{"formula": "Na₂GeS₃", "sg": "P2₁/c, No. 14", "xc": "r2SCANh", "calculated largest gap near E_F [eV]": 3.681, "calculated energy gap between occupied and unoccupied states [eV]": 3.681}
{"formula": "Sc₄Cu₂GaAl", "sg": "R3̄m, No. 166", "case": "Pb at the Al position, 1 of 4 replaced", "xc": "hybrid DFT (HSE06)", "mean density of states in a window of roughly ±0.4 eV centred on E_F [states/eV per atom]": 0.456}